DFT results

r2SCAN+rVV10 run on P-3c1 Mg4Nb2O9(0001) on P63/mmc BN(0001) finished: work of separation = 0.541 J/m², shortest distance across = 2.43 Å, interface dipole = 0.528 eV
r2SCAN+rVV10 run on P21/c NdPO4(001) on P42/mnm SnO2(110) finished: work of separation = 0.860 J/m², shortest distance across = 2.07 Å, interface dipole = -0.682 eV
r2SCAN+rVV10 run on Fm-3m Al(100) on I4mm BaSrTi2O6(110) [perovskite (100)] (remark: this method failed a lab check: work of separation) finished: work of separation = 1.75 J/m²
r2SCAN+rVV10 run on TiB2(0001) on top of AlN(0001)A (remark: this method failed a lab check: work of separation) finished: work of separation = 4.62 J/m²
r2SCAN+rVV10 run on Fm-3m RbF(100) on Cmcm BaZnOS(010) finished: work of separation = 0.449 J/m², shortest distance across = 2.65 Å, interface dipole = -2.29 eV
r2SCAN+rVV10 run on LuRh2(111) on top of TiAl(001) finished: work of separation = 5.17 J/m², shortest distance across = 2.29 Å, contact potential = 0.531 eV
r2SCAN+rVV10 run on Si(100) on top of SrTiO3(100) finished: work of separation = 2.19 J/m², shortest distance across = 1.77 Å, interface dipole = 1.00 eV
r2SCAN+rVV10 run on F-43m AlSb(110) on Pnma LaYO3(001) finished: work of separation = 1.89 J/m², shortest distance across = 1.79 Å
r2SCAN+rVV10 run on Cmcm CaPtO3(110) on Ia-3 Y2O3(110) finished: work of separation = 2.66 J/m², shortest distance across = 2.02 Å, interface dipole = 1.34 eV
r2SCAN+rVV10 run on P63mc CdBr2(0001) on Fm-3m BaSe(100) finished: work of separation = 0.253 J/m², shortest distance across = 3.70 Å, interface dipole = -0.0340 eV
r2SCAN+rVV10 run on NiSi2(111) on top of cubic ZnS(111)B, lattice match 3 (remark: this method failed a lab check: work of separation) finished: work of separation = 1.04 J/m²
r2SCAN+rVV10 run on Ar(111) on top of GeSb2Te4(0001) finished: work of separation = 0.121 J/m², shortest distance across = 3.94 Å, interface dipole = -0.0772 eV
r2SCAN+rVV10 run on YGa2(0001) on top of Cu(100), lattice match 4 finished: work of separation = 2.71 J/m², shortest distance across = 2.61 Å, contact potential = -1.12 eV
r2SCAN+rVV10 run on Ba2Nb5O9(001) on top of BeTe(110) (remark: this method failed a lab check: work of separation) finished: work of separation = 0.543 J/m²
r2SCAN+rVV10 run on Fm-3m Pd(111) on Pm-3m MgAu(100), fit 4 finished: work of separation = 3.31 J/m², shortest distance across = 2.53 Å, contact potential = 1.89 eV
r2SCAN+rVV10 run on Pm-3n W(100) on Pm-3n Nb3Pt(110), fit 4 finished: work of separation = 5.27 J/m², shortest distance across = 2.49 Å, contact potential = 0.343 eV